Computed values

According to HSE12s, intermetallic PdCo2PtIn2 (space group P3m1) has a theoretical band gap of 0.00 eV.
At the GW (G0W0@r2SCAN) level, Te2Se (space group R3m) (+2.4% biaxial strain in the (0001) plane, other dimensions held) shows a theoretical band gap of 0.52 eV.
At the r2SCAN level, intermetallic TaMo7 (space group P4/mmm) (-2.4% strain along the [110] axis, no transverse cell relaxation) shows a theoretical band gap of 0.00 eV.
At the r2SCAN level, intermetallic Ir4Au5 (space group I4/mmm) (constrained to the Ir4Pd5 lattice) shows a theoretical band gap of 0.00 eV.
At the r2SCAN level, Pb3GeS3Se (space group R3m) shows a theoretical band gap of 0.60 eV.
At the HISS+SOC level, Ag2Sn5 (space group C2/m) shows a theoretical band gap of 0.00 eV.
According to optB86b-vdW, tin hafnium molybdenum sulfide (SnHfMoS6) (space group P3m1) (2 GPa) has a theoretical band gap of 0.00 eV.
At the HSE06+D3(BJ) level, Al2P4N3As3 (space group Amm2) shows a theoretical band gap of 0.00 eV.
According to GW (G0W0@r2SCAN), GaInPAs (space group Ima2) has a theoretical band gap of 1.09 eV.
According to HSE06, RbLi2SbCl6 (space group R-3) has a theoretical band gap of 4.16 eV.
At the r2SCAN+rVV10 level, intermetallic W4Mo3 (space group I4/mmm) (uniaxial strain ε = +1% along [110]) shows a theoretical band gap of 0.00 eV.
According to PBEsol, strontium tantalum oxide (SrTaO2) (space group C2/m) (remark: doubtful: it relaxed to a cell whose proportions differ from the given one's by over 8%) has a theoretical band gap of 0.00 eV.